HSE06 on r2SCAN+rVV10 geometries run on Hf0.5Zr0.5O2:(Sc,H) in the polar Pca2₁ phase, 3.12% cation-site Sc and 1.56% anion-site H, cell relaxed to zero stress, single Zr16Hf15ScO63H SQS, all units switched together via the tetragonal structure (remark: not checked against measurements) finished: ΔE_sw (switching barrier) = 57.6 meV per formula unit
PBEsol with spin-orbit coupling run on α-In2Se3-type In2SeTe2 monolayer ordered Te-In-Se-In-Te upward, polar starting point (bottom metal in tetrahedra, top metal in octahedra), relaxed (remark: not checked against measurements) finished: Γ-point valence band edge referenced to the upper vacuum level = -5.311 eV, E_CBM at Γ w.r.t. the vacuum above the top surface = -4.658 eV
DFT (PBEsol) run on Y-doped wurtzite AlN with Y on 16.7% of cation sites, confined to alternate (0001) planes, mechanically free, Al40Y8N48 cell, homogeneous polarity inversion along the layered hexagonal pathway (remark: the same calculation in r2SCAN+rVV10 missed its lab check; real films switch at far lower fields) finished: intrinsic coercive field from the maximum slope of the switching path, forward = 25.4 MV/cm, backward intrinsic coercive field (maximum-slope estimate from the switching path) = 25.5 MV/cm
r2SCAN meta-GGA run on hexagonal V2AlC [P6_3/mmc, #194], Cr diffusing by the vacancy mechanism, substitutional on the Al site, paired with V_Al (remark: not checked against measurements; activation energies built on it missed their lab check) finished: migration energy in the (001) plane = 1.02 eV, maximum saddle-point energy of the dopant-moving jumps, with the lowest dopant–vacancy pair as zero = 1.02 eV
LAK on r2SCAN geometries run on amorphous indium-zinc oxide (1:2 In:Zn), In atom (bonded to 6 O at 2.13 to 2.23 Å), no defects, quench #7 (remark: such values missed their lab check, which had only other elements; a learned potential made the glass) finished: C_Q(¹¹⁵In) = 79 MHz
r2SCAN meta-GGA run on heavily thallium-doped 4H-SiC (P6_3mc) with 1.56% silicon-site substitution (7.6×10²⁰ cm⁻³), periodic supercell, dopant charge state q = 0, h site next to 4 C, undoped r2SCAN cell parameters, site point group 3m, SOC not included (remark: not checked against measurements; another form is close in energy, and other methods may prefer it; its carriers are neither clearly free nor bound) finished: doping-induced shift of the lowest level of the split conduction band edge (minority spin) = 0.011 eV, share of the minority-spin CBM spectral weight carried by the lowest split level = 28 %, shift of the second-lowest minority-spin CBM-derived level upon doping = 0.064 eV, spectral weight of the next-to-lowest minority-spin level formed by the splitting of the bottom of the conduction band = 58 %
HSE06 hybrid DFT run on cubic Cu2O [Pn-3m, #224], substitutional Ir on the Cu site (Ir_Cu) finished: E_ZPL (hole capture, initial charge -1) = 1.44 eV, structural relaxation energy after a defect of charge -1 captures a hole = 0.09 eV, luminescence peak if a centre of charge -1 captures a hole radiatively = 1.34 eV, PL FWHM (300 K, hole capture, initial charge -1) = 0.16 eV
r2SCAN+rVV10 run on otherwise clean Si0.5Ge0.5(001)-(2×1) strained to the Si lattice constant (−2.0%), reaction SbH* → Sb* + H* (decomposition of an adsorbed fragment; the group's H moves to a surface Si atom that is two bonds from its site) bridging the two atoms of one dimer (Si and Si), A = 2.36 nm² per surface cell (remark: this method missed its lab check on barriers; one random arrangement of the alloy) finished: energy barrier = 0.33 eV, reverse reaction barrier = 0.57 eV
r2SCAN meta-GGA run on a-In–Ga–Zn–O with cation ratio In:Ga:Zn = 3:2:1, O atom (bonded to 4 In; 3.67 Å from the defect) at interstitial H (charge +1; as a hydroxyl; nearest metals Ga at 2.3 Å, Zn at 2.5 Å, Ga at 2.7 Å, In at 2.7 Å and Ga at 3.0 Å) (remark: such values missed their lab check; a learned potential made the glass) finished: ¹⁷O NMR quadrupolar coupling parameter C_Q = 4.08 MHz, asymmetry parameter of the nuclear quadrupole interaction = 0.21
r2SCAN+rVV10 run on Br-adsorbed Mo(211) (θ = 1.0 Br/nm², initially adsorbate-free surface), removal of one surface atom as Mo(g), surface area of 0.97 nm² per cell (remark: not checked against measurements; an upper bound; its electronic state is in doubt; r2SCAN+rVV10's magnetism here may be an artefact) finished: removal energy at the easiest site found, with any ligands taken from the surface = 7.08 eV
r2SCAN with semicore states run on amorphous gallium-zinc oxide (1:1 Ga:Zn), O atom (bonded to 1 Ga and 3 Zn at 1.90 to 2.05 Å), no defects, quench #5 (remark: such values missed their lab check; a learned potential made the glass) finished: ¹⁷O NMR quadrupolar coupling parameter C_Q = 1.25 MHz
r2SCAN+rVV10//rev-vdW-DF2 run on the reaction Rh(hfac)(CO)2* → Rh(hfac)(CO)* + CO* on Rh(111) precovered with 10.2 Si per nm², 1.57 nm² cell, hfac: hexafluoroacetylacetonate (remark: the same calculation in rev-vdW-DF2 missed its lab check on clean surfaces' barriers; the barrier may be too high, as the path starts above the reactants' lowest state; the slab's lower magnetic state isn't used; it binds differently on the clean surface) finished: change in transition-state energy from the clean surface, with both energies relative to the gas = 1.41 eV
ωB97X-D3(BJ) run on transition state of the gas-phase protolysis Ni(CH2CHCH2)Cp + CH3C(O)OH → Ni(CH3C(O)O)Cp + CH3CHCH2, on the triplet surface finished: interatomic distance R(H-C) of the incipient bond = 1.49 Å, Mayer bond order (MBO) of the H–C bond being formed = 0.43
r2SCAN meta-GGA run on cubic TiC [Fm-3m, #225], substitutional Ir on the Ti site (Ir_Ti), chemical potentials bounded by the elemental phases or spontaneous vacancy formation, competing compounds not considered (remark: not checked against measurements) finished: solution energy of Ir under Ti-rich conditions, relative to bulk Ir = 2.50 eV, solution energy of Ir under C-rich conditions, relative to bulk Ir = 1.70 eV
r2SCAN+rVV10 run on ZrSiO4 (amorphous), reaction Zr-O + NH3 → Zr-NH2 + H-O of one molecule with one Zr-O bond, single reaction site chosen for low E_TS and low E_product, 1.93 Å bond, first shell of attacked Zr: 7 O, of leaving O: 2 Zr, θ(Zr–O–Zr) = 116° (remark: this method missed its lab check on reaction energies; a learned potential made the glass; other bonds change too; the search is unsure in glasses with a metal; the attacked bond doesn't fully break) finished: energy of the product minus that of the free molecule plus the empty glass = -0.77 eV
HSE06 ΔSCF on r2SCAN+rVV10 geometries run on α-cristobalite SiO2(101) with 2.4 OSiMe3 and 2.4 OH per nm², Ni atom (in C10H10Ni; bonded to 8 C) of reacted NiCp2 (turned into C11H13Ni (with CH3 from the slab, on Si)), coverage 0.61 per nm² (remark: not checked against measurements; one of several forms of this termination; other products may be lower; less sure for a transition metal in a compound) finished: E_B(Ni 2p3/2) − E_B(Ni 2p3/2 of Ni bonded to 4 C in gas-phase Ni(CO)4) = -2.86 eV
r2SCAN ΔSCF on r2SCAN+rVV10 geometries run on bare Al(111) slab, O atom (bonded to 3 Al of the surface) of reacted NO (split into N (on Al) and O (on Al)), at a coverage of 0.91/nm² (remark: not checked against measurements; other products may be lower) finished: XPS chemical shift of O 1s vs. O bonded to 2 H in H2O(g) (adsorbate-free surface work function added) = -4.88 eV, initial-state O 1s binding energy shift (vs. O bound to 2 H in gaseous H2O, work function of the adsorbate-free surface added) = 0.23 eV, final-state (FS) term of the O 1s CLS (ref. O bound to 2 H in H2O gas, adsorbate-free surface WF added) = -5.11 eV
dielectric-dependent range-separated hybrid r2SCAN run on Ni on Mo's site beside a vacancy of S in free-standing monolayer 2H-MoS2 finished: equilibrium charge state at midgap = 0.00 e, upper limit of the stable charge-state range = 1 e, stable charge state, min. = -1 e
HSE06 ΔSCF on r2SCAN geometries run on a-In–Ga–Zn–O with cation ratio In:Ga:Zn = 2:1:3, O atom (neighbours Zn at 1.92 Å (which has 4 O), Ga at 2.07 Å (5 O), Zn at 2.24 Å (5 O), In at 2.30 Å (5 O), In at 2.34 Å (5 O); 2.88 Å from the defect) at an O vacancy (charge +2; the missing O was bonded to 3 In and 1 Zn; nearest metals In at 2.3 Å, In at 2.3 Å, In at 2.4 Å, Zn at 2.8 Å and Zn at 3.3 Å) (remark: not checked against measurements; a learned potential made the glass; without the cell's charged background, about 0.2 eV higher per unit of positive charge) finished: ΔBE(O 1s) relative to the O mean in the defect-free film = 0.23 eV
CCSD(T)//ωB97X-D3(BJ) run on gas-phase ion-pair formation e⁻ + SnCl3(SMe) → SnCl3⁻ + SMe⁺ (rearranged) + e⁻ (remark: not checked against measurements) finished: thermochemical threshold E_th(0 K) = 6.56 eV
ωB97M-V/SMD//B3LYP-D4 with no outer waters run on aqueous species Au(C2H8N2)2³⁺, square planar, singlet, ligand bound by 4 amine N; ligand, in any protonation state: ethylenediamine finished: Au–N(amine) Wiberg bond index = 0.42
r2SCAN with HSE06 band edges run on wurtzite BeO [P6_3mc, #186], interstitial K atom (K_i) (remark: a lower state may be missing; the carriers may be the host's own) finished: E_ZPL (hole capture, initial charge 0) = 7.04 eV, structural relaxation energy after a defect of charge 0 captures a hole = 2.20 eV, mean energy of the phonons coupled to hole capture by a centre of charge 0 = 104 meV, Huang–Rhys factor (lower bound) for hole capture in the 0 charge state = 21.2, classical NMP hole-capture barrier (initial charge state 0) = 2.67 eV, PL FWHM (300 K, hole capture, initial charge 0) = 1.14 eV
RPBE//r2SCAN+rVV10 run on initially bare (001)-oriented monoclinic WO3 with 1.8 × 10¹⁴ S atoms/cm² incorporated in place of O, reaction O(surface) + H2S(g) → S(surface) + H2O(g), surface area of 1.08 nm² per cell (remark: not checked against measurements) finished: ΔE_r averaged over coverage from 0 to this value = 0.20 eV, avg. reaction energy, initial coverage 0.9 nm⁻², final coverage as stated = 0.21 eV
r2SCAN meta-GGA run on amorphous gallium-zinc oxide (1:2 Ga:Zn), Zn atom (bonded to 4 O; 2.59 Å from the defect) at interstitial H (charge -1; as a hydroxyl; nearest metals Ga at 2.5 Å, Zn at 2.6 Å, Ga at 2.7 Å, Zn at 2.7 Å and Zn at 2.7 Å) (remark: such values missed their lab check; a learned potential made the glass; metals trap two of the electrons, and in HSE06 such forms are almost never as stable as charge +1) finished: ⁶⁷Zn NMR quadrupolar coupling parameter C_Q = -17.5 MHz, asymmetry parameter of the nuclear quadrupole interaction = 0.85
HSE06 hybrid DFT run on orthorhombic HfO2 [Pca2_1, #29], substitutional Al on the Hf site next to substitutional Ti on the Hf site (Al_Hf–Ti_Hf), charge 0, spin 1/2, about C1 symmetry, nucleus: O with 1 Al at 2.01 Å, 2 Hf at 2.05 to 2.17 Å and 1 O at 2.26 Å, 2.26 Å from the atom with the most spin (remark: a lower, rearranged state exists; the electron may be partly the host's own) finished: ¹⁷O isotropic hyperfine coupling constant = -57.3 MHz, anisotropic ¹⁷O hyperfine coupling constant b (A∥ = a + 2b) = -38.1 MHz, ¹⁷O nuclear quadrupole coupling e²Qq/h = -2.61 MHz, nuclear quadrupole coupling asymmetry η = 0.47, spin-up minus spin-down electron count in the atom's Voronoi cell = 0.227 electrons, s-orbital spin population in the atom's PAW sphere = 0.008 electrons
HISS run on ordered Hf0.5Zr0.5O2 [Pc, #7], substitutional Ti on the Hf site (Ti_Hf), total spin moment of 1 μB in the +1 charge state and 0 μB in the 0 charge state (remark: the same atoms are lower as another defect; such values missed their lab check) finished: vertical transition energy for radiative electron capture, initial charge state +1 = 4.00 eV
r2SCAN-D4//ωB97X-D3(BJ) run on gas-phase dissociative ionization e⁻ + Zr(NMe2)2 → Zr(NMe2) + NMe2⁺ (rearranged) + 2 e⁻ (remark: not checked against measurements; a ground state's spin is unsure) finished: thermochemical threshold E_th(0 K) = 9.82 eV
DD-PBE0 on HSE06 geometries run on monoclinic ZrO2, substitutional N on the O site next to substitutional Si on the Zr site (N_O–Si_Zr), charge +2, spin 1/2, on the O site with 3 Zr at a mean 2.09 Å, about C1 symmetry, nucleus: O with 1 N at 1.36 Å and 2 Zr at 2.08 to 2.20 Å, 1.36 Å from the atom with the most spin finished: ¹⁷O isotropic hyperfine coupling constant = -17.0 MHz, anisotropic ¹⁷O hyperfine coupling constant b (A∥ = a + 2b) = -31.9 MHz, ¹⁷O nuclear quadrupole coupling e²Qq/h = -10.6 MHz, spin-up minus spin-down electron count in the atom's Voronoi cell = 0.178 electrons
binary-encounter-Bethe (BEB) theory on G0W0 levels//ωB97X-D3(BJ) run on gaseous HCOF, name: formyl fluoride (remark: not checked against measurements) finished: electron energy at which the ionization cross section peaks = 105 eV
r2SCAN ΔSCF run on β-Si3N4, Si on the N site next to Si on the N site (Si_N–Si_N), charge -2, on the N site with 3 Si at 1.73 to 1.74 Å, atom: Si with 3 Si at 2.15 to 2.20 Å, part of the defect (remark: such values missed their lab check; the frozen core may make Si's shifts 10 to 20% too large) finished: ΔBE(Si 2p) vs. defect-free bulk = -5.72 eV, initial-state contribution to the Si 2p core-level shift relative to the perfect crystal = -4.79 eV, final-state contribution to the Si 2p core-level shift relative to the perfect crystal = -0.93 eV
r2SCAN+rVV10 run on Ir(111), with a quarter layer of O in fcc hollows (2×2), O atom (in Cl3OW; bonded to W) of reacted WOCl4 (split into Cl3OW (on Ir and O) and Cl (on Ir)), coverage 0.98 per nm² (remark: other products may be lower) finished: length of the O–W bond = 1.69 Å, z coordinate relative to the highest non-hydrogen atom of the slab without adsorbate = 3.3 Å
optB86b-vdW on r2SCAN geometries run on orthorhombic RhSi [Pnma, #62], substitutional Sn on the Rh site (Sn_Rh) (remark: not checked against measurements) finished: defect formation energy of dissolved Sn, chemical potentials fixed by bulk Sn and bulk Rh = 3.26 eV